DFT results

With HSE, we obtain for CuNiP (No. 129) a computed electronic band gap of 0.00 eV.